DFT results

| formula | system | method | remark | result |
|---|---|---|---|---|
| an O vacancy near the interface of Al2O3 on Al0.25Ga0.75N(0001) | 1.1 Å into the amorphous Al2O3 from interface 1, the Ga face, (0001), of Al0.25Ga0.75N against Al2O3, at a site bonded to 2 Al + 1 Ga | HISS | one site in one model; a metastable level in HSE06; the same calculation in HSE06 missed its lab check | thermodynamic charge transition level ε(+1/0) referenced to the Al0.25Ga0.75N valence band maximum 3.25 eV |
| N vacancy near the interface of Si3N4 on polar Al0.25Ga0.75N surfaces | 2.3 Å into the amorphous Si3N4 from interface 2, the N face, (000-1), of Al0.25Ga0.75N against Si3N4, at a site bonded to 3 Si | HISS | one site in one model; one charge is only metastable; the glass itself may hold the carrier; the defect moves or rebonds away from this site; not converged with the cell's size; the same calculation in HSE06 missed its lab check | thermodynamic charge transition level ε(-1/-3) referenced to the Al0.25Ga0.75N valence band maximum 5.39 eV |
| a Ga dangling bond (backed by three N) with added F near the interface of SiO2 on the polar faces of Al0.25Ga0.75N | 0.5 Å into the Al0.25Ga0.75N from interface 1, the metal face, (0001), of Al0.25Ga0.75N against SiO2 | DFT (r2SCAN) | one site in one model; one charge is only metastable; a lower structure may be missing; the passivant doesn't stay bonded at the defect; the defect moves or rebonds away from this site; the same calculation in HSE06 missed its lab check | thermodynamic charge transition level ε(0/-1) referenced to the Al0.25Ga0.75N valence band maximum 3.06 eV; thermodynamic charge transition level ε(-1/-2) referenced to the Al0.25Ga0.75N valence band maximum 3.64 eV |